* monoclinic zirconium(IV) oxide [P21/c], (Al_{Zr}–La_{Zr}) defect complex, charge -1, spin 1/2, about C1 symmetry, nucleus: Zr with 7 O at 2.02 to 2.34 Å, 3.62 Å from the atom with the most spin: r2SCAN on HSE06 geometries (remark: this charge is never the stable one; the isotropic part lacks core polarization; in a test radical the isotropic part was over 25% off the all-electron value) axial ⁹¹Zr hyperfine coupling b (A∥ = a + 2b) -0.94 MHz
* hafnium zirconate [Pc], (Mg_{Hf}–W_{Hf}) defect complex, polar orthorhombic phase, Hf and Zr in alternate (001) planes, charge +1, spin 1/2, about C1 symmetry, nucleus: Zr with 7 O at 2.02 to 2.28 Å, 2.28 Å from the atom with the most spin: HSE06 (remark: the isotropic part lacks core polarization) axial ⁹¹Zr hyperfine coupling b (A∥ = a + 2b) -0.31 MHz